Computed values

- the gas-phase dissociative electron attachment e⁻ + InHBr → InH⁻ + Br: r2SCAN-D4//ωB97X-D3(BJ) (remark: not checked against measurements) thermochemical onset at 0 K 2.01 eV
- Si3H8 adsorbed on Si-terminated ZrSi2(021) (axes c < a < b): detailed balance with unit sticking on rev-vdW-DF2 (remark: this method missed its lab check on binding energies; a pose with a barely broken bond is lower; some starts fell apart, so it may be short-lived) log10 of the desorption rate constant in s⁻¹ at 200 °C 9.8, log10 of the desorption rate constant in s⁻¹ at 300 °C 11.1, log10 of the desorption rate constant in s⁻¹ at 400 °C 12.0
- Pca2₁ ZrO2, (111) film, equibiaxial strain -1% (tensile positive): PBEsol (remark: not checked against measurements) a-axis length 5.233 angstrom, lattice constant b 5.032 angstrom, unit-cell dimension along the c axis 5.054 angstrom
- tetragonal rutile tin dioxide, V_Sn-H_i complex, charge -2, spin 1/2, about C1 symmetry, nucleus: O with 3 Sn at 2.07 to 2.08 Å, 2.65 Å from the atom with the most spin: PBEsol on HSE06 geometries isotropic hyperfine interaction with the oxygen-17 nucleus -6.90 MHz, ¹⁷O dipolar hyperfine coupling T (A∥ = a_iso + 2T) -15.7 MHz, nuclear quadrupole coupling constant of ¹⁷O 5.04 MHz, ∫(ρ↑ − ρ↓) dV over the atom's Voronoi cell 0.096 electrons
- wurtzite GaN alloyed with Ca and Ti at 8.33% and 8.33% of the cation sites, respectively, (0001) film, equibiaxial strain -2%, one SQS realization (Ga40Ca4Ti4N48), single polarization domain: PBEsol (remark: the same calculation in r2SCAN+rVV10 missed its lab check) effective d33 of a film clamped by its substrate, along the film normal 2.69 pm/V
- gas-phase dissociative ionization e⁻ + ZrCpH → ZrCp + H⁺ + 2 e⁻: ωB97M-V//ωB97X-D3(BJ) (remark: not checked against measurements; a ground state's spin is unsure) thermochemical onset at 0 K 16.70 eV
- pristine Co(0001), surface Co atom (bonded to 9 Co, and to O of the adsorbate; 0.2 Å above the adsorbate-free surface's top heavy atom; one of 6 alike) beside reacted MeSO3H (split into CH3O2S (on Co) and OH (on Co)), at a coverage of 1.19/nm²: RPBE ΔSCF on r2SCAN+rVV10 geometries (remark: its lab check passed, but had no case like this; other products may be lower; about the mean of a spin-split line) Co 2p3/2 core-level shift with respect to the substrate line -0.19 eV
- N2H4 on α-cristobalite SiO2 (101) with 4.9 CH3 groups bonded to Si per square nanometre, molecularly adsorbed at 0.61 per nm²: r2SCAN+rVV10 (remark: not checked against measurements) adsorption energy E_ads (negative = exothermic) -0.41 eV
- clean TiN(100) surface, bis(tert-butylimido)bis(dimethylamido)molybdenum adsorbed on a full inhibitor layer of butanal (bound by butanal → C4H7O* + ½ H2; 5.6 per nm²), less one molecule per cell,, 1.78 nm² supercell: transition-state theory on r2SCAN+rVV10 (remark: not checked against measurements; with estimated vibrations) Arrhenius activation energy Ea,des for desorption of the intact molecule, T = 250 °C 0.72 eV, log10 of the prefactor of molecular desorption in s⁻¹ at 250 °C 19.7, log10[k_des,mol (s⁻¹)] at 150 °C 11.1, log10[k_des,mol (s⁻¹)] at 250 °C 12.8
- isolated system of one neutral molybdenum atom and one neutral iridium atom, lowest-energy state found, with respect to the isolated atoms: scalar-relativistic Hartree-Fock (remark: not checked against measurements; lacks spin-orbit coupling, which matters here) E_int at R = 1.1 Å 145.8 eV, E_int at R = 1.2 Å 89.47 eV, E_int at R = 1.3 Å 54.66 eV, E_int at R = 1.4 Å 33.35 eV, E_int at R = 1.5 Å 20.43 eV, E_int at R = 1.6 Å 12.71 eV
- Cl at the coherent Rh(111)/Ru(0001) interface, A = 0.75 nm² per solute, coincidence lattice of 1:1 surface meshes, azimuthal rotation 0°, Ru strained by -0.6% and -0.6%: r2SCAN (remark: not checked against measurements; an idealized interface, with no sites tried inside the Ru; the host has moments that may be an artifact; the conductor would break within itself first) solute free-surface segregation energy, Rh fracture surface vs bulk Rh substitutional site (negative if favourable) -4.99 eV
- gas-phase fragmentation of the ScOF⁻ anion to ScF⁻ and atomic oxygen: ωB97M-V//ωB97X-D3(BJ) (remark: not checked against measurements) dissociation energy (T = 0 K) 6.88 eV
- free-standing 1T-HfS2 ML with O2 in place of one S atom: dielectric-dependent range-separated hybrid r2SCAN (remark: depends on the cell's size; one charge is never the lowest in HSE06 (negative U); such values missed their lab check) (0/−1) thermodynamic transition level above the valence band edge 2.73 eV, (0/−1) thermodynamic transition level below the conduction band edge 0.32 eV, (0/-1) charge transition level relative to the vacuum level -4.76 eV
- bare Cu(111) surface, reaction [C6H6N]* + TaCl5 → Cl* + [C6H6N]TaCl4 at a full inhibitor layer of aniline (bound by aniline → C6H6N* + ½ H2; 5.4 per nm²), cell footprint 1.48 nm², gas pressure set to 10 Pa: transition-state theory on optB88-vdW//r2SCAN+rVV10 (remark: not checked against measurements; a lower path may exist; an inhibitor lifts off the surface, over an unknown barrier; from a constrained structure, not a true saddle; the top may be a constrained point on the way into the layer; with estimated vibrations) log10 k_fwd (k_fwd in s⁻¹, adsorbed reactant) at 400 °C -35.2
- gas-phase reaction Zr(N(CH3)2)4 + cyclo[OSiH2OSiH2] → Zr(OSiH2OSiH2N(CH3)2)(N(CH3)2)3, second reactant: a molecular model of a siloxane ring of two Si; surface modeled: silica: PBE0-D3(BJ)//ωB97X-D3(BJ) (remark: not checked against measurements; the new group bends back onto the metal, which a surface may not allow) H(products) − H(reactants) at 298 K -193.6 kJ mol⁻¹
- pristine Ru(0001), surface Ru atom (bonded to H and 9 Ru; level with the adsorbate-free surface's top heavy atom) beside intact adsorbed SiHMe3, at a coverage of 0.99/nm²: r2SCAN on r2SCAN+rVV10 geometries (remark: at best metastable, as a reacted form is lower) ground-state Bader charge of Ru 0.00 e, q_Bader(Ru) with the core hole (hole charge included) -0.26 e